| Formula | Functional | Depth of the first electron [eV] | Optical depth of the first electron [eV] | Correlation energy U [eV] |
|---|---|---|---|---|
| vacancy (CN = 4 site) neighboring Nb and Al (HfO₂ host, Δμ(O) = −1.8 eV) | VASP (PBEsol, Makov-Payne) | 1.58 | 2.53 | 0.391 |